Calculated properties

* RhCo4RuMoTa (space group Amm2): MACE-MPA-0 (machine-learned potential) formation energy per atom -0.16 eV atom⁻¹